compound, space group, system, method, remark, result
HfPd3, -, "(0001) film, about 12 Å thick, with Pt for the outermost Pd", TM, -, WF 5.22 eV
MgGeO3, P2_1/m, "sheet, 2 layers", r2SCAN+D3(BJ), -, IP 8.34 eV
NbMoPt2Al4, Pmm2, "neutral platinum vacancy (next to 6 Al, 4 Nb and 2 Pt), 32-atom cell", HSE06 hybrid DFT, -, D(E) averaged from about 0.4 eV below to about 0.4 eV above E_F 0.394 states/eV per atom
HfNb2C3, P-3m1, "molybdenum-for-niobium substitution, 1 in 8", HSE06 hybrid DFT, -, D(E) averaged from about 0.4 eV below to about 0.4 eV above E_F 0.214 states/eV per atom
TeAsCl, -, "sulfur-for-chlorine substitution in a sheet, 1 in 12", N12, doubtful, WF 4.95 eV
LaIn3Bi2, C2/c, -, PET-OMat-S (machine-learned potential), -, cell volume per atom 29.9 Å^3/atom
VPd3, Pm-3m, "Mo substituting for V, 25% Mo", mBEEF, "doubtful: the average over energy may be far from the value at the Fermi level itself, and can even change the other way", D(E) averaged from about 0.4 eV below to about 0.4 eV above E_F 0.820 states/eV per atom; spin polarization near E_F 64.04 %
Fe8Co, I4/mmm, "neutral cobalt-on-iron antisite defect (next to 2 Co and 6 Fe), 27-atom cell", DFT (PBEsol), -, D(E) averaged from about 0.4 eV below to about 0.4 eV above E_F 0.851 states/eV per atom; spin polarization near E_F 16.13 %; total spin magnetic moment of the cell 60.02 μB; largest atomic spin magnetic moment 2.486 μB